Computed values

cubic Y$_2$NiZn (Fm$\bar{3}$m) / DFT (LDA) / electronic DOS in a window of about ±0.4 eV centered on the Fermi energy 0.718 states/eV per atom / VRH shear modulus G 31.77 GPa / Hill Young's modulus E$_H$ 84.99 GPa / C11 132.6 GPa / C12 64.37 GPa / C44 30.31 GPa